Calculated properties

r2SCAN meta-GGA gives Fe8Al (#139) (remark: 40% if the elements aren't told apart) a share of the equilibrium shape on its main form of face of 20 %. r2SCAN meta-GGA predicts that Zr8C4O3 (#12) (remark: 86% if the elements aren't told apart) has a share of the equilibrium shape on its main form of face of 30 %.